DFT results

r2SCAN+rVV10 run on a shorted capacitor of polar (Pca21) ZrO2 (001) on Ti-ended TiN(111) and under Mo(110), 8 cation planes thick, rock-salt TiN and bcc Mo strained to fit the film, abrupt single-domain model, polarization counted from cubic fluorite, at the bottom electrode (remark: this method missed its lab check; a band edge is near the Fermi level in r2SCAN+rVV10, so carriers may spill into the film; electrons in the film probably pin an interface's barrier; includes any change in the interface's bonding) finished: change in the electron barrier on polarization switching (pointing away from the electrode minus toward it) = 0.65 eV
LDA on r2SCAN+rVV10 geometries run on shorted thin-film capacitor of wurtzite-structured Ga0.67Sc0.33N(0001) with Al-terminated NiAl(001) as top and bottom electrodes, single-domain ordered alloy film of 8 cation planes, less abundant cation in zigzag chains, atomically sharp contacts to CsCl-type NiAl strained to the film (remark: the same calculation in r2SCAN+rVV10 missed its lab check; includes any change in the interface's bonding) finished: change in the electron barrier on polarization switching (pointing away from the electrode minus toward it) = -0.93 eV
PBEsol on r2SCAN+rVV10 geometries run on a shorted capacitor of wurtzite Al0.86B0.14N (0001) between Cu(111) electrodes, 8 cation planes thick, ordered alloy with zigzag chains of the rarer cation, fcc Cu strained to fit the film, abrupt single-domain model (remark: the same calculation in r2SCAN+rVV10 missed its lab check; the electrode is strained by up to 6.1%; includes any change in the interface's bonding) finished: change in the electron barrier on polarization switching (pointing away from the electrode minus toward it) = 0.57 eV
r2SCAN+rVV10 run on shorted thin-film capacitor of wurtzite-structured AlN(0001) with Ti-terminated TiN(111) as top and bottom electrodes, 8 cation planes thick, rock-salt TiN strained to fit the film, abrupt single-domain model, with 1/3 N added for each outermost cation at its top interface, at the top electrode (remark: this method missed its lab check; includes any change in the interface's bonding) finished: change in the electron barrier on polarization switching (pointing away from the electrode minus toward it) = -0.04 eV, effective screening length = -0.001 Å
PBEsol on r2SCAN+rVV10 geometries run on short-circuited Pt/o-Hf0.5Zr0.5O2/Pt heterostructure (polar Pca2_1 phase, all layers (111)-oriented), 6 cation planes thick, ordered alloy, fcc Pt strained to fit the film, abrupt single-domain model, polarization counted from cubic fluorite, with 1/2 N added for each outermost cation at its top interface, at the top electrode (remark: the same calculation in r2SCAN+rVV10 missed its lab check; an electrode reconstructed; includes any change in the interface's bonding) finished: change in the electron barrier on polarization switching (pointing away from the electrode minus toward it) = 0.69 eV
TASK on r2SCAN+rVV10 geometries run on MFM capacitor at V = 0 (film: Pca21 ZrO2 (001), both electrodes: TiN (111) with Ti termination), 8 cation planes thick, rock-salt TiN strained to fit the film, abrupt single-domain model, polarization counted from cubic fluorite, with 1/2 N added for each outermost cation at its top interface, at the top electrode (remark: the same calculation in r2SCAN+rVV10 missed its lab check; a band edge is near the Fermi level in r2SCAN+rVV10, so carriers may spill into the film; electrons in the film probably pin an interface's barrier; includes any change in the interface's bonding) finished: change in the electron barrier on polarization switching (pointing away from the electrode minus toward it) = 0.47 eV